Computed values

With PET-OMat-S (machine-learned potential), we obtain for γ′-Fe₄C (+0.8% uniaxial strain along [110]) an energy difference ΔE with respect to the unstrained lattice of 0.214 meV atom⁻¹ and a uniaxial stress σ (positive in tension) of 0.810 GPa.

Calculations on Sr₂AlSbO₆ in Fm-3m (+0.75% uniaxial strain along [110]) with DFT-PBE yield an energy difference ΔE with respect to the unstrained lattice of 0.478 meV atom⁻¹ and a uniaxial stress σ (positive in tension) of 1.924 GPa.

Calculations on PbSbAsO₆ in P-31c (+2.4% biaxial strain in the (0001) plane) with MACE-MPA-0 (machine-learned potential) yield an energy difference ΔE with respect to the unstrained lattice of 14.05 meV atom⁻¹ and a mean in-plane stress σ_∥ (positive = tensile) of 6.459 GPa.

Calculations on ordered In₀.₇₅Ga₀.₂₅P₀.₂₅As₀.₇₅ in R3m (+1.5% uniaxial strain along [11-20]) with DFT-PBEsol yield an energy difference ΔE with respect to the unstrained lattice of 1.134 meV atom⁻¹ and a uniaxial stress σ (positive in tension) of 1.052 GPa.

With DFT-PBEsol, we obtain for LaRe3Si2 in P6/mmm (+3% biaxial strain in the (0001) plane) (remark: doubtful) an energy difference ΔE with respect to the unstrained lattice of 30.19 meV atom⁻¹.

With GFN1-xTB (tight binding), we obtain for ordered Si₀.₇₅Sn₀.₂₅ in P-4m2 (+1.6% biaxial strain in the (001) plane, other dimensions held) an energy difference ΔE with respect to the unstrained lattice of 6.229 meV atom⁻¹ and a mean in-plane stress σ_∥ (positive = tensile) of 2.498 GPa.

With DFT-PBE, we obtain for GaP in R-3m (-0.75% biaxial strain in the (0001) plane) an energy difference ΔE with respect to the unstrained lattice of 1.245 meV atom⁻¹ and a mean in-plane stress σ_∥ (positive = tensile) of -1.292 GPa.

With DFT-PBE, we obtain for Zr₄V₄W₃Re in C2/m (+2% uniaxial strain along [100], other dimensions held) an energy difference ΔE with respect to the unstrained lattice of 5.206 meV atom⁻¹ and a uniaxial stress σ (positive in tension) of 4.857 GPa.

With MACE-MPA-0+D3(BJ) (machine-learned potential), we obtain for Ba2TiSnO6 in P4/mmm (+1.5% biaxial strain in the (001) plane) an energy difference ΔE with respect to the unstrained lattice of 5.492 meV atom⁻¹ and a mean in-plane stress σ_∥ (positive = tensile) of 4.170 GPa.

Calculations on cubic ZnTe (+1.6% biaxial strain in the (001) plane, other dimensions held) with rSCAN yield an energy difference ΔE with respect to the unstrained lattice of 4.048 meV atom⁻¹ and a mean in-plane stress σ_∥ (positive = tensile) of 1.674 GPa.

With CHGNet 0.3.0+D3(BJ) (machine-learned potential), we obtain for PbZnI4 in P3m1 (-1.2% biaxial strain in the (0001) plane) an energy difference ΔE with respect to the unstrained lattice of 0.951 meV atom⁻¹ and a mean in-plane stress σ_∥ (positive = tensile) of -0.379 GPa.

Calculations on Ag5CuSn2 in Pm (-2% uniaxial strain along [010]) with PET-OMat-S (machine-learned potential) yield an energy difference ΔE with respect to the unstrained lattice of 1.171 meV atom⁻¹ and a uniaxial stress σ (positive in tension) of -1.010 GPa.

Calculations on Ga₂AlP₂N in P3m1 (-0.5% biaxial strain in the (11-20) plane) with PBE+D3(BJ) yield an energy difference ΔE with respect to the unstrained lattice of 0.542 meV atom⁻¹ and a mean in-plane stress σ_∥ (positive = tensile) of -0.992 GPa.

Calculations on ThO₂ in Fm-3m (+1% biaxial strain in the (001) plane) with PBEsol+D3(BJ)-ATM yield an energy difference ΔE with respect to the unstrained lattice of 3.688 meV atom⁻¹ and a mean in-plane stress σ_∥ (positive = tensile) of 4.133 GPa.

Calculations on monoclinic CoGe in C2/m (+1.2% biaxial strain in the (001) plane) with PET-OMAD-S (machine-learned potential) yield an energy difference ΔE with respect to the unstrained lattice of 3.580 meV atom⁻¹ and a mean in-plane stress σ_∥ (positive = tensile) of 3.607 GPa.

Calculations on Co2ZrSi2 in I4/mmm (-3% biaxial strain in the (110) plane, other dimensions held) with SevenNet-l3i5 (machine-learned potential) yield an energy difference ΔE with respect to the unstrained lattice of 36.04 meV atom⁻¹ and a mean in-plane stress σ_∥ (positive = tensile) of -15.22 GPa.

With SevenNet-0+D3(BJ) (machine-learned potential), we obtain for ordered W₀.₂₅Mo₀.₇₅S₂ in Pmm2 (+2% biaxial strain in the (010) plane) an energy difference ΔE with respect to the unstrained lattice of 11.78 meV atom⁻¹ and a mean in-plane stress σ_∥ (positive = tensile) of 5.300 GPa.

With PET-OMat-S (machine-learned potential), we obtain for Fe₃Ni₃C₂ in C2 (-3% uniaxial strain along [001]) an energy difference ΔE with respect to the unstrained lattice of 5.257 meV atom⁻¹ and a uniaxial stress σ (positive in tension) of -5.599 GPa.

Calculations on Zr3N2O3 in Cmcm (+2.4% biaxial strain in the (001) plane) with SevenNet-0 (machine-learned potential) yield an energy difference ΔE with respect to the unstrained lattice of 15.03 meV atom⁻¹ and a mean in-plane stress σ_∥ (positive = tensile) of 6.638 GPa.

With DFT (LDA), we obtain for Tl2SnCl6 in Fm-3m (-3.6% biaxial strain in the (001) plane) an energy difference ΔE with respect to the unstrained lattice of 12.33 meV atom⁻¹ and a mean in-plane stress σ_∥ (positive = tensile) of -2.577 GPa.

With MACE-MPA-0 (machine-learned potential), we obtain for Re4As6S3 in R3m (-1% uniaxial strain along [11-20]) an energy difference ΔE with respect to the unstrained lattice of 0.776 meV atom⁻¹ and a uniaxial stress σ (positive in tension) of -1.290 GPa.

Calculations on LuSbAs in C2 (+3% uniaxial strain along [010]) with PET-OMat-S (machine-learned potential) yield an energy difference ΔE with respect to the unstrained lattice of 8.415 meV atom⁻¹ and a uniaxial stress σ (positive in tension) of 3.580 GPa.

Calculations on beta-quartz SiO₂ (+2% biaxial strain in the (11-20) plane) with non-SCC DFTB (tight binding) yield an energy difference ΔE with respect to the unstrained lattice of 7.055 meV atom⁻¹ and a mean in-plane stress σ_∥ (positive = tensile) of 4.351 GPa.

With LAK, we obtain for hexagonal diamond Si in P63/mmc (+0.5% biaxial strain in the (10-10) plane) an energy difference ΔE with respect to the unstrained lattice of 0.722 meV atom⁻¹ and a mean in-plane stress σ_∥ (positive = tensile) of 1.159 GPa.